Simulation summary

Q: What does LMBJ give for tetragonal Mg5SeTe4 (I-4m2, No. 119)?
A: The electron effective mass is 0.28 m_e.